With r2SCAN+rVV10, we obtain for lone nickel atom on a free-standing one-layer 1T-HfSe2 membrane with one missing Se atom in the top face (remark: this method missed its lab check) a depth of the deepest binding site below the free-atom energy (positive if bound) of 4.63 eV, an energy at the penetration transition state, referenced to the free atom of -3.34 eV, a lowest-energy-site energy with respect to bulk nickel of 0.22 eV, an energy change on moving one Ni atom from the bulk to the transition state for crossing the sheet of 1.51 eV, an energy of the most strongly bound site measured from the adatom state on the pristine sheet of -0.62 eV and an energy of the penetration transition state referenced to the adatom on the pristine sheet of 0.66 eV. With HSE06-D3(BJ)//r2SCAN+rVV10, we obtain for the reaction [C11H19O2]* + HfCl4 → Cl* + [C11H19O2]HfCl3* at a full inhibitor layer of 2,2,6,6-tetramethyl-3,5-heptanedione (enol) (bound by Hthd + OH* → C11H19O2* + H2O; 1.7 per nm²) on amorphous HfO2 with 6.7 OH per 100 Å² of surface (1.19 nm² periodic slab model) (remark: not checked against measurements; an unconfirmed saddle; one patch of a glass that a learned potential made) an energy of the transition state with respect to the separated reactants of -0.38 eV and an ETS − EIS, with the adsorbed state as initial state (IS) of 0.21 eV. With r2SCAN ΔSCF, we obtain for an O atom (of a hydroxyl; neighbours Zn at 2.06 Å (which has 4 O), In at 2.21 Å (5 O), In at 2.37 Å (5 O); H at 0.990 Å; 0.99 Å from the defect) at interstitial H (charge -1; as a hydroxyl; nearest metals Zn at 2.3 Å, Zn at 2.4 Å, Ga at 2.5 Å, In at 2.7 Å and In at 3.0 Å) in amorphous In-Ga-Zn oxide (In:Ga:Zn = 1:2:1) (remark: a learned potential made the glass; metals trap two of the electrons, and in HSE06 such forms are almost never as stable as charge +1; without the cell's charged background, about 0.2 eV higher per unit of positive charge) an O 1s XPS binding energy shift vs. the mean over O atoms in the defect-free film of 0.62 eV. Calculations on a hafnium-on-silicon substitution in β-silicon nitride (charge -1, spin 1/2, about Cs symmetry, nucleus: Si with 4 N at 1.68 to 1.78 Å, 2.9 Å from the atom with the most spin, mean of 2 alike) with PBEsol on HSE06 geometries (remark: the isotropic part lacks core polarization) yield a ²⁹Si isotropic hyperfine coupling constant of -4.67 MHz and an anisotropic HF interaction constant b for ²⁹Si (defined by A∥ = a + 2b) of -6.87 MHz. With r2SCAN+rVV10, we obtain for the reaction HfCpCl3 → C5H4Cl3Hf* + H* (by C-H scission, with the H going to the surface's N; HfCpCl3 = trichloro(cyclopentadienyl)hafnium) on bare TiN(100) (1.16 nm² cell) (remark: this method missed its lab check on barriers) an ETS − EIS, with the adsorbed state as initial state (IS) of 1.00 eV and an energy of the transition state with respect to the separated reactants of -1.63 eV. With r2SCAN+rVV10, we obtain for tetragonal (P42/nmc) HfO2 with Sc on 12.5% of the cation sites and compensating vacancies on 3.12% of the O sites (clamped to the polar phase's (111) plane at 0% biaxial strain, in its own lowest orientation, one quasi-random Hf28Sc4O62 cell) (remark: the tetragonal cell is distorted, and is tetragonal only on average) an average Born effective charge of Sc of 3.88 e, an average Born effective charge of Hf of 5.19 e and an average Born effective charge of O of -2.59 e. Calculations on the electron-induced heterolytic cleavage RhI4 → RhI3⁺ + I⁻ with isomerization of the cation in the gas phase with ωB97M-V//ωB97X-D3(BJ) (remark: not checked against measurements; a ground state's spin is unsure) yield a thermodynamic threshold (T = 0 K) of 6.91 eV. Calculations on the band of the antisymmetric Ge-H stretch of GeH3 bonded to Ge (one mode per cell) at the reacting site before the step GeH3* → GeH* + H2(g) (at two bonded surface atoms (Ge-GeH3 and Ge-H)) on otherwise hydrogen-terminated Si(110) surface (slab model with a cell area of 1.3 nm²) with r2SCAN+rVV10 yield a ν̃_harm of 2131 1/cm, an anharmonic wavenumber estimated from a Morse potential of 2053 1/cm and a harmonic wavenumber with deuterium substituted for hydrogen of 1520 1/cm. With LAK on r2SCAN geometries, we obtain for a Zn atom (bonded to 5 O; to 4 O without the defect; 3.74 Å from the defect) at an O vacancy (charge +2; the missing O was bonded to 1 In and 2 Ga; nearest metals Ga at 1.9 Å, Ga at 2.2 Å, In at 2.3 Å, Zn at 2.8 Å and Zn at 2.9 Å) in amorphous InGaZnO4 (a-InGaZnO4) (remark: such values missed their lab check; a learned potential made the glass) an electric quadrupole interaction constant C_Q(⁶⁷Zn) of 8.1 MHz. Calculations on the gas-phase reaction TiCp(OMe)3 + HF → TiCpF(OMe)2 + MeOH with ωB97M-V//PBE0-D3(BJ) (remark: not checked against measurements; the reactants first form a complex; the barrier from the reactants' complex may be much higher) yield a ΔH^‡ at 298 K for one step, referenced to isolated reactants of -16.1 kJ/mol, a one-step Gibbs free energy barrier at 298 K and 1 bar relative to the separated reactants of 33 kJ/mol, a one-step Gibbs free energy barrier at 500 K and 1 bar relative to the separated reactants of 66 kJ/mol and a one-step Gibbs free energy barrier at 700 K and 1 bar relative to the separated reactants of 99 kJ/mol. With PBEsol, we obtain for interstitial H at the 1/2⟨110⟩ edge dislocation in cubic copper (space group Fm-3m) (slip vector 1/2⟨110⟩ on (111), line sense along ⟨112⟩, one defect per 8.7 Å of dislocation length) a distance between H and its closest neighboring atom in the bulk of 1.82 Å and a q_Löwdin(H), bulk of -0.34 e. With r2SCAN + Landauer transport, we obtain for the C54 TiSi2(001) / 15.4 O atoms per nm² / bcc Mo(110) junction (listed from the bottom up, matched at 4:11 surface cells, strained by up to 2%, each crystal's close-packed rows turned from the last one's by 13°, with a the shortest axis and c the longest) (remark: this method missed its lab check on sharp joins of pure metals; an idealized interface; a lower structure may exist) a specific resistance of 7.96 fΩ m², an average interface reflection coefficient for electrons coming from the TiSi2 below of 79.9 %, an average reflection probability R for electrons incident from the upper Mo side of 90.7 % and a Landauer G/A of 0.1072 ×10¹⁵ S/m². With optB88-vdW//rev-vdW-DF2, we obtain for the reaction Ru(acac)* → Ru* + acac* on Ru(0001) (acac: acetylacetonate) (remark: this method puts whole depositions too far uphill) a ΔE_rxn (species adsorbed separately) of -0.07 eV. Calculations on the reaction F(g) → F(surface) on W(110) + 1.2 F/nm² (adsorbed on the bare surface) (in-plane supercell area: 0.85 nm2) with rev-vdW-DF2//r2SCAN+rVV10 (remark: r2SCAN+rVV10 missed its lab check) yield a mean differential reaction energy over the range from zero to this coverage of -5.06 eV. With transition-state theory on rev-vdW-DF2 on r2SCAN+rVV10 geometries, we obtain for defect-free freestanding graphene with one H atom on it (remark: not checked against measurements; the atom probably desorbs more easily than it passes; rough, by a factor of ten or more; no tunnelling) a log₁₀(k/s⁻¹) for through-sheet barrier crossing from the landing site at 25 °C of -55.0 and a log₁₀(k/s⁻¹) for through-sheet barrier crossing from the landing site at 400 °C of -16.9. Calculations on gaseous HfCl3I (name: trichloroiodohafnium) with CCSD(T)//ωB97X-D3(BJ) (remark: not checked against measurements) yield a first vertical ionization energy of 10.26 eV, an adiabatic ionization potential of 9.94 eV and an adiabatic electron affinity (AEA) of 1.25 eV. Calculations on the ZnCl2 + CO dissociation channel of the isolated ZnCl2(CO) molecule with ωB97M-V//ωB97X-D3(BJ) (remark: not checked against measurements) yield an energy required to break the bond at T = 0 K of 0.14 eV. Calculations on an oxygen monovacancy next to a carbon-on-silicon substitution in α-quartz silicon dioxide (charge -1, spin 1/2, about C1 symmetry, nucleus: O with 2 Si at 1.60 to 1.62 Å, 2.81 Å from the atom with the most spin) with HSE06 yield a ¹⁷O A-tensor eigenvalue of smallest magnitude of -7.66 MHz, a ¹⁷O principal hyperfine coupling constant (middle by magnitude) of -7.84 MHz, a largest-magnitude principal value of the ¹⁷O hyperfine tensor of -17.1 MHz and a core-polarisation term of the isotropic ¹⁷O HFCC of 2.06 MHz. Calculations on the reaction Mg* + NbCl5(g) → [1 Nb in Mg's place, with 3 Cl adsorbed]* + MgCl2(g) at a top Mg atom (originally bonded to 5 O) on unpassivated MgO(100) surface (in-plane supercell area: 1.41 nm2) with RPBE//r2SCAN+rVV10 (remark: not checked against measurements) yield a ΔE_rxn of the conversion of -0.73 eV. Calculations on a carbon self-interstitial next to an aluminum-on-silicon substitution in 4H-silicon carbide (4H polytype, charge 0, Cs symmetry, local vibrational mode: the 2nd highest of 2, in a phonon gap) with RPBE at r2SCAN's lattice (remark: its lab check passed, but had no case like this) yield a ν_harm of 708 1/cm. Calculations on a nitrogen–aluminum divacancy in wurtzite aluminum nitride (charge +3, spin 3/2, about Cs symmetry, nucleus: Al with 4 N at 1.89 to 1.90 Å, 2.84 Å from the atom with the most spin) with HSE06 (remark: a state with opposed spins is lower; the ground state is unsure; the isotropic part lacks core polarization) yield an aluminum-27 A-tensor principal value closest to zero of 2.24 MHz, an intermediate-magnitude principal value of the ²⁷Al hyperfine tensor of 2.25 MHz and a principal ²⁷Al hyperfine coupling of largest magnitude of 2.81 MHz. Calculations on the gas-phase reaction Mo(NEt2)5 → MoH(NEt2)4 + EtN=CHMe with PBE0-D3(BJ) (remark: not checked against measurements) yield a ΔH_298K for the reaction of 76.6 kJ/mol and a ΔS of reaction at T = 298 K and p = 1 bar of 235 J/(mol K). With r2SCAN+rVV10 on r2SCAN geometries, we obtain for an extra Ca atom in organosilicate glass (SiCOH) with CH2 as a quarter of its bridges (charge +2, Fermi level at mid-gap, mean over cells' lowest sites) (remark: not checked against measurements; the glass is a bond-switching model) a formation energy with μ_Ca = E(bulk Ca) of -0.96 eV and a solution energy relative to a free Ca atom of -3.20 eV. With r2SCAN + SOC + Boltzmann transport with a constant mean free path, we obtain for tetragonal La2Ni5C3 (space group P4/mbm) (r2SCAN-relaxed structure) (remark: the same calculation in r2SCAN missed its lab check) an ordinary Hall effect (OHE) coefficient in a weak a-axis magnetic field at 295 K (negative for electrons) of 32.2 ×10⁻¹⁰ m³/C, a normal Hall coefficient at 295 K in a weak magnetic field parallel to c (negative for n-type conduction) of 54.8 ×10⁻¹⁰ m³/C and an orientationally averaged weak-field ordinary Hall coefficient at 295 K of 39.7 ×10⁻¹⁰ m³/C.